Within r²SCAN+rVV10, one Pb adatom on H-terminated Ru(0001) with H in every fcc hollow (remark: this method missed its lab check on metal adatoms) is found to have an E_b of the adatom relative to the free atom (negative = bound) of -3.144 eV.
a single Al adatom on Cu(110) under 3% of biaxial compression was studied in DFT (PBEsol) (remark: the same calculation in r2SCAN+rVV10 missed its lab check on metal adatoms; the adatom is metastable, as it's lower once it enters or rearranges the surface), where its E_b of the adatom relative to the free atom (negative = bound) equals -4.230 eV.